At the PW91 level, the tantalum(V) oxide (010) surface [Pmmn] (6.6 Å thick film) (remark: doubtful: it includes the strain energy of another functional's geometry) shows a specific surface energy of 0.74 J/m².

At the EAM (force field) level, the Cu3Ni (11-20) surface [R-3m] (4.9 Å thick film) shows a specific surface energy of 2.44 J/m².

According to r²SCAN+SOC, the (100) surface of WGeSi [I4mm] (8.1 Å film) (remark: doubtful: it includes the strain energy of another functional's geometry) has a specific surface energy of 2.40 J/m².

At the r2SCAN level, the Ti2FeS4 (001) surface [C2/m] (5.0 Å thick film) (remark: doubtful: it includes the strain energy of another functional's geometry) shows a specific surface energy of 1.66 J/m².

At the LDA level, the (110) surface of TiFe [Pm-3m] (4.1 Å film) (remark: doubtful: it includes the strain energy of another functional's geometry) shows a specific surface energy of 2.80 J/m².

At the r2SCAN level, the cubic barium difluoride (111) surface (14.5 Å thick film) (remark: doubtful: it includes the strain energy of another functional's geometry) shows a specific surface energy of 0.35 J/m². Measurements on it find a surface energy of 0.28 J/m² ((111) face, cleavage).

According to PBEsol, the B20 cobalt monosilicide (001) surface (6.6 Å thick film) has a specific surface energy of 2.23 J/m².

At the PBEsol level, the tetragonal strontium titanium oxide (100) surface [I4/mcm] (11.1 Å thick film) (remark: doubtful: it includes the strain energy of another functional's geometry) shows a specific surface energy of 1.04 J/m².

At the AM05 level, the MoTiN2 (10-10) surface [P-3m1] (7.4 Å thick film) (remark: doubtful: it includes the strain energy of another functional's geometry) shows a specific surface energy of 2.38 J/m².

According to PBE, the PtVSi (110) surface [F-43m] (6.2 Å thick film) (remark: doubtful) has a specific surface energy of 1.72 J/m².

According to LAK, the ordered Ge0.5Si0.5O2 (100) surface [C2] (4.2 Å thick film) (remark: doubtful: it includes the strain energy of another functional's geometry) has a specific surface energy of 0.62 J/m².

At the PET-OMat-S (machine-learned potential) level, the NiPtCo (010) surface [Imm2] (3.6 Å thick film) shows a specific surface energy of 2.19 J/m².

At the LDA level, the RhRu (100) surface [C2] (9.1 Å thick film) (remark: doubtful: it includes the strain energy of another functional's geometry) shows a specific surface energy of 3.37 J/m².

At the PBEsol level, the (010) surface of monoclinic ZrO2 [P21/c] (5.2 Å film) (remark: doubtful: the cell's symmetry or starting geometry may have kept it from a lower structure) shows a specific surface energy of 2.43 J/m². In the lab, ZrO2 (monoclinic, P21/c) shows a mean surface energy of 3.4 J/m² (surface enthalpy, anhydrous surface, averaged over facets, calorimetry on nanoparticles).

According to PBEsol, the ordered Mg0.25Cd0.25Zn0.5S (11-20) surface [R3m] (7.8 Å thick film) has a specific surface energy of 0.45 J/m².

According to LDA, the alpha-aluminium oxide (0001) surface (10.8 Å thick film) (remark: doubtful: it includes the strain energy of another functional's geometry) has a specific surface energy of 2.18 J/m². Experimentally, Al2O3 (R-3c) has a mean surface energy of 1 J/m² (from equilibrium with liquid nickel, sessile drop).

At the PBE+D3(BJ) level, the AlIn2PAs2 (010) surface [Cm] (4.1 Å thick film) (remark: doubtful: it includes the strain energy of another functional's geometry) shows a specific surface energy of 0.68 J/m².

At the r²SCAN+rVV10 level, the rhodium(IV) oxide (110) surface [P42/mnm] (6.3 Å thick film) (remark: doubtful: it includes the strain energy of another functional's geometry) shows a specific surface energy of 1.69 J/m².

At the PBE+D3(BJ) level, the ordered Sr0.5Ca0.5F2 (101) surface [P4/mmm] (9.7 Å thick film) (remark: doubtful: it includes the strain energy of another functional's geometry) shows a specific surface energy of 0.50 J/m².

According to LDA, the (010) surface of TiNbMo2 [Imm2] (4.4 Å film) (remark: doubtful: it includes the strain energy of another functional's geometry) has a specific surface energy of 2.72 J/m².

According to SevenNet-0 (machine-learned potential), the scheelite-type lead(II) tungstate (001) surface [I41/a] (11.9 Å thick film) has a specific surface energy of 0.22 J/m².

According to PET-OMAD-S (machine-learned potential), the β-germanium(IV) nitride (0001) surface [P63/m] (6.2 Å thick film) has a specific surface energy of 2.03 J/m².

According to MACE-MPA-0 (machine-learned potential), the ordered Mg0.2Zn0.8O (100) surface [I-4] (14.4 Å thick film) has a specific surface energy of 1.62 J/m².

At the PBE level, the (110) surface of LiNiAl2 [Fm-3m] (4.2 Å film) shows a specific surface energy of 1.08 J/m².

At the PBEsol level, the Rh2BaAsP (100) surface [I4mm] (7.9 Å thick film) shows a specific surface energy of 1.01 J/m².

At the PBE level, the iron tetraboride (010) surface [Pnnm] (10.6 Å thick film) (remark: doubtful) shows a specific surface energy of 3.44 J/m².

At the LDA level, the Pt2Mo-type Ni2V (100) surface (3.7 Å thick film) (remark: doubtful: it includes the strain energy of another functional's geometry) shows a specific surface energy of 3.21 J/m².

At the PBE level, the (100) surface of tetragonal LaOCl [P4/nmm] (8.3 Å film) shows a specific surface energy of 0.58 J/m².

According to PBE, the (110) surface of TiCoNiAl [P4mm] (6.3 Å film) has a specific surface energy of 1.60 J/m².

At the PBEsol level, the (10-10) surface of cinnabar (mercuric sulfide) [P3221] (11.9 Å thick film) shows a specific surface energy of 0.37 J/m².

According to LDA, the AlIn2As3 (010) surface [Imm2] (6.3 Å thick film) (remark: doubtful: it includes the strain energy of another functional's geometry) has a specific surface energy of 0.73 J/m².

At the PBE level, the SnSrN2 (100) surface [P4/nmm] (4.0 Å thick film) shows a specific surface energy of 0.69 J/m².